Computed values

* SrBaHf2O6 in P4/mmm: PBE (remark: doubtful) harmonic mean of the directional hole effective masses 1.235 m0
* KAu3S2 in C2/m, monoclinic, +1.5% uniaxial strain along [001]: r2SCAN mean atomic volume 26.3 Å3/atom